We ran PBEsol on HSE06 geometries on a pair made of Al at the Hf position and W at the Hf position (AlHf–WHf) in ordered Hf0.5Zr0.5O2 (Pc, #7) (polar orthorhombic phase, Hf and Zr in alternate (001) planes, charge -2, spin 3/2, about C1 symmetry, nucleus: Zr with 7 O at 2.05 to 2.29 Å, 3.42 Å from the atom with the most spin) (remark: hardly checked against measurements for such a metal; the isotropic part is numerically unsure by about 3 MHz; the isotropic part lacks core polarization) and found that its isotropic hyperfine parameter a for zirconium-91 is -4.34 MHz. We ran r2SCAN on HSE06 geometries on a pair made of La at the Zr position and Ta at the Zr position (LaZr–TaZr) in monoclinic ZrO2 (P21/c, #14) (charge +1, spin 1/2, about C1 symmetry, nucleus: Zr with 7 O at 2.01 to 2.71 Å, 2.71 Å from the atom with the most spin) (remark: hardly checked against measurements for such a metal; a lower, rearranged state exists; the isotropic part is numerically unsure by about 3 MHz; the isotropic part lacks core polarization; in a test radical the isotropic part was over 25% off the all-electron value) and found that its isotropic hyperfine parameter a for zirconium-91 is 7.38 MHz.